DFT results

Fe2BiLaO6 (space group No. 155) was studied in r2SCAN, where its density of states within about 0.2 eV of the Fermi level equals 0.337 states/eV per atom, its spin polarisation near the Fermi level equals -35.04 % and its largest spin moment on one atom equals 3.747 μB.

Within PBEsol, NbAgO3 (space group No. 161) is found to have a hole mass (harmonic mean over directions) of 1.668 m_e.

TiZnCSe (space group No. 160) (lattice fixed to that of ZnTiCS) was studied in PBE, where its shear modulus (Hill average) equals 24.86 GPa, its Young's modulus (Hill average) equals 67.68 GPa, its elastic constant C11 equals 128.9 GPa, its elastic constant C12 equals 54.50 GPa and its elastic constant C13 equals 50.71 GPa.

CoFeMn2V2Ti2 (space group No. 99) (ε_[001] = -2%, uniaxial) was studied in SevenNet-0 (machine-learned potential), where its energy relative to the unstrained cell equals 3.005 meV/atom and its uniaxial stress, positive in tension equals -3.976 GPa.

Co2VTiSi2 (space group No. 31) (biaxial ε∥ = -1.5%, (001) plane) was studied in PET-MAD-S 1.6 (machine-learned potential), where its volume equals 12 Å³ per atom.

ordered ScMg0.5Cd0.5AlO4 (space group No. 6) (lattice fixed to that of Sc2MgCdGa2O8) was studied in PBEsol, where its mean electron mass equals 0.43 electron masses.

alpha-GaLiO2 (ε_[11-20] = +1.2%, uniaxial) was studied in PBEsol, where its static permittivity equals 17. Experimentally, unstrained GaLiO2 (Pna21) has a static permittivity of 8.5 (for longitudinal-wave transducer element).

ZrCuBaO4 (space group No. 107) (P = 8 GPa) was studied in PBE, where its volume equals 13 Å³ per atom.